First-principles data

## CsLaTe₂ (space group R3m), (112̄0) slab, 7.0 Å thin film
HISS results
calculated smallest direct gap: 2.225 eV

## Ac₂S₂Te (space group P3̄m1), (112̄0) slab, 4.8 Å thin film
r2SCAN+D4 results
calculated smallest direct gap: 2.577 eV

## LiTaCoAl (space group F4̄3m)
PBEsol+DMFT results
largest lasting moment of a d shell in the paramagnet: 0.000 μB
largest instantaneous moment of a d shell: 1.327 μB

## NaSrLaF₆ (space group P3), O(F) (next to 8 F, 1 La, 1 Na and 2 Sr), 8.33% O doping
evGW0@r2SCAN results
calculated gap between filled and empty levels: 5.922 eV

## ZnAu₂F₈ (space group P2₁/c), Hg(Zn), 1 out of 4
DD-RSH-CAM results
calculated widest gap near the Fermi level: 7.531 eV
calculated gap between filled and empty levels: 7.531 eV

## Hf3Se (space group Cmcm), Sn substituting for Hf (15-fold site), 1 in 18
r²SCAN results
density of states within about 0.4 eV of the Fermi level: 0.599 states/eV per atom

## CaInB₂O₆ (space group R3̄), Zn(In), 1 out of 4
HSE06 results
density of states within about 0.4 eV of the Fermi level: 0.316 states/eV per atom

## La₂Co₄Ge₃As (space group P4mm), Asᵢ (q = 0), cell size N_atoms = 30
r²SCAN results
largest shift of a host atom: 1.235 Å

## lithium arsenide (space group P6₃/mmc), (0001) slab, 15.6 Å thin film
HSE06 results
calculated smallest direct gap: 1.967 eV

## La₂Ni₂AsP (space group P6̄m2), (112̄0) slab, 4.1 Å thin film
r²SCAN results
ionization energy: 3.28 eV

## CaNiIn2, (001) film, about 8 Å thick
HSE06 results
calculated band gap: 0.00 eV

## Cu3In2 (space group P-3m1), neutral Cu vacancy (11-fold site), 45-atom cell, Cu-rich
HSE06 results
remark: doubtful: it includes the strain energy of another functional's geometry
defect formation energy: 0.37 eV